Simulation summary

compound	space group	system	method	remark	result	expt.
Mg2STe	I-42d	(110) surface plane, 6.4 Å film	r2SCAN	-	ionization energy 5.88 eV	-
SrCaTi2O6	I-42m	(100) surface plane, 5.4 Å film	r2SCAN	-	mean distance to the nearest neighbour 1.954 Å; distance between the film's outermost nuclei 4.573 Å; shortest distance between two atoms 1.773 Å	-
In2NAs	Pmc21	(110) surface, 6.7 Å film	CHGNet 0.3.0 (machine-learned potential)	-	surface energy 0.20 J/m²	-
SrTaNO2	I4cm	neutral O monovacancy (VO), 40-atom cell	DD-r2SCANH	-	calculated widest gap near the Fermi level 1.604 eV; calculated gap between filled and empty levels 1.495 eV	undoped SrTaNO2 (I4/mcm): band gap 2.1 eV
Nb3W4Mo	P4mm	(110) surface, 11.2 Å film	PBEsol	-	work function 4.68 eV	-
Sc2C	P-3m1	N substituting for C, 1 in 9	HSE06	-	substitution energy -2.34 eV	-
Fe4CoPd2Ni	P4mm	-	PET-OMat-S (machine-learned potential)	without LO-TO splitting	highest zone-center phonon 258 cm⁻¹	-
Ca5MgGa2	Fmmm	Ca-site Cd (CdCa) (14-fold site), 1 in 20	HSE06	-	substitution energy 0.02 eV	-
Sc4FeTe	C2/c	(001) surface, 10.1 Å film	HSE06	-	work function 3.27 eV	-
HfZrTiNi4As4	Pm	Nb substituting for Ti, 1 in 4	r2SCAN+SOC	-	density of states within about 0.4 eV of the Fermi level 0.394 states/eV per atom	-
Nb2CrW2	C2/m	-	HSE06	-	density of states within about 0.4 eV of the Fermi level 0.476 states/eV per atom	-
GaAl2PAs2	Immm	(001) surface plane, 17.0 Å film	PET-OMAD-S (machine-learned potential)	-	surface energy 0.79 J/m²	-
CuTl2PbN6O12	Fmmm	-	PBEsol	-	largest spin moment on one atom 0.448 μB	-
Zr4InN	P2/m	-	r2SCAN	-	lattice constant a 5.484 Å; lattice constant b 3.276 Å; lattice constant c 13.23 Å	-
Co3CuAl2	P4mm	(110) surface plane, 7.9 Å film	PBEsol	-	work function 4.77 eV	-
CaZnSn	F-43m	neutral Zn monovacancy (VZn), 24-atom cell, from the pure elements	r2SCAN	-	formation energy 0.49 eV	-
LiNbO3-type zinc metatitanate	-	Zn-site Ir (IrZn), 1 in 8	r2SCAN+D3(BJ)-ATM	-	calculated widest gap near the Fermi level 1.864 eV; calculated gap between filled and empty levels 0.000 eV	undoped ZnTiO3 (R-3): band gap 3.1 eV
CuMnBiSe3	P21/m	-	r2SCAN	not the ground state	magnetic moment 0.83 μB per atom	-
Y3MnAl3Ge2	P-62m	(10-10) surface plane, 11.9 Å film	r2SCAN	not the ground state	work function 2.97 eV	-
MgCdSe2	Pmc21	Cd-site In (InCd), 1 in 8	MACE-MPA-0 (machine-learned potential)	-	substitution energy 0.66 eV	-
CsAsH2	Cm	(010) surface plane, 14.8 Å film	SCAN+rVV10	doubtful: it includes the strain energy of another functional's geometry	surface energy 0.20 J/m²	-
Ta3V3Pt2	R32	-	PBEsol	-	density 14.73 g/cm³; mean distance to the nearest neighbour 2.549 Å; lattice constant a 7.004 Å; lattice constant c 8.644 Å; mean distance from V to its 14 nearest neighbours 2.879 Å; mean distance from Ta to its 14 nearest neighbours 2.892 Å	-
Mg2Rh9Zn	P4/mmm	-	PBEsol	-	density of states within about 0.4 eV of the Fermi level 1.132 states/eV per atom	-
Ta2Pd4Au3	C2/m	-	r2SCAN	-	shortest distance between two atoms 2.766 Å	-